According to r²SCAN+rVV10, Ti0.66Ta0.19Hf0.15O2.1 glass (remark: a learned potential made the glass) has a density ρ of 5.685 g/cm³, an elastic modulus of 118.586 GPa, an average cation CN of 5.792, an average bond length d_avg of 1.978 Å and a formation energy of -3.307 eV atom⁻¹.
At the r²SCAN+rVV10 level, Zr0.75Sr0.19La0.06O1.78 glass (remark: a learned potential made the glass) shows a density ρ of 5.213 g/cm³, an elastic modulus of 107.396 GPa, an average cation CN of 6.377, an average bond length d_avg of 2.240 Å and a formation energy of -3.624 eV atom⁻¹.
At the r²SCAN+rVV10 level, Te0.58Ge0.21Se0.21 glass (remark: a learned potential made the glass) shows a density ρ of 5.197 g/cm³, an elastic modulus of 20.219 GPa, an average atomic coordination of 2.513, an average bond length d_avg of 2.616 Å and a formation energy of 0.001 eV atom⁻¹.
At the r²SCAN+rVV10 level, amorphous 62.2HfO2·22Al2O3·15.9ZrO2 (remark: a learned potential made the glass) shows a density ρ of 7.064 g/cm³, an elastic modulus of 156.579 GPa, an average cation CN of 5.840, an average bond length d_avg of 2.026 Å and a formation energy of -3.547 eV atom⁻¹.
At the DFT (r2SCAN) level, glassy Mo0.79W0.21 (remark: a learned potential made the glass; some cells are partly ordered) shows a density ρ of 11.8 g/cm³.
According to r²SCAN+rVV10, lanthanum silicon oxynitride glass (La0.53Si0.47O1.305N0.287) (remark: a learned potential made the glass) has a density ρ of 4.974 g/cm³, an elastic modulus of 88.589 GPa, an average cation CN of 5.709, an average bond length d_avg of 2.247 Å and a formation energy of -3.079 eV atom⁻¹.
According to r²SCAN+rVV10, indium tin zinc oxide glass (Sn/(In+Sn+Zn) = 0.15, Zn/(In+Sn+Zn) = 0.06) (remark: a learned potential made the glass) has a density ρ of 6.895 g/cm³, an elastic modulus of 114.008 GPa, an average cation CN of 5.685, an average bond length d_avg of 2.147 Å and a formation energy of -1.772 eV atom⁻¹.
At the r²SCAN+rVV10 level, Te0.42Sb0.38As0.2 glass (remark: a learned potential made the glass) shows a density ρ of 5.78 g/cm³.